First-principles data

## reaction 7 NiSi2(s) + Ni(CH2CHCH2)2(g) → 8 NiSi(s) + 6 SiC(s) + 5 H2(g)
RPBE//rev-vdW-DF2 results
remark: this method missed its lab check, putting depositions too far uphill
electronic reaction energy: -2.98 eV
reaction free energy with each gas at 1 bar (200 °C): -5.55 eV
reaction free energy with each gas at 1 bar (300 °C): -5.88 eV
reaction free energy with each gas at 1 bar (400 °C): -6.22 eV

## 3R-MoS2 (space group R3m), H on S's site, on the 3a site with 3 Mo neighbours at a mean 2.40 Å
HSE results
remark: a charge may not be stable; this method missed its lab check
transition level above valence band (+1/0): 0.11 eV
transition level below conduction band (+1/0): 1.22 eV